Simulation summary

Q: What does HSE06 give for TiVWN3 (space group P-6)?
A: The computed electronic band gap is 0.00 eV.

Task: estimate the r2SCAN result for ordered Hg0.8Zn0.2S (space group I-4m2) (uniaxial strain ε = -0.5% along [100]).
Answer: wavenumber of the lowest-lying optical phonon at the Brillouin zone centre (negative if imaginary) 12.94 cm^-1

Task: estimate the v2-sregTM result for Mn3FeAl4 (space group P4/mmm) (-1.5% (110) biaxial strain).
Answer: magnetization M 0.77 μB/atom

Task: estimate the r2SCAN result for CdMg2S2Se (space group Cmc21).
Answer: harmonic mean of the directional hole effective masses 0.694 m0